At the DFT (r2SCAN) level, N replacing O near the interface of an amorphous Al<sub>2</sub>O<sub>3</sub> layer on amorphous InGaZn<sub>4</sub>O<sub>7</sub> (interface 1, depth 5.2 Å into a-Al<sub>2</sub>O<sub>3</sub>, 3 aluminum neighbors) (remark: one site in one model; shallow levels aren't counted) shows a thermodynamically stable charge state with E<sub>F</sub> at the valence band maximum of amorphous InGaZn<sub>4</sub>O<sub>7</sub> of 1 e and a thermodynamically stable charge state for E<sub>F</sub> at the a-InGaZn<sub>4</sub>O<sub>7</sub> CBM of -1 e.